Compound & Space group & Theory & ΔHf [eV per atom] \\
\hline
potassium sodium nickel fluoride KNaNiF6 & F-43m & r2SCAN+U & -2.34 \\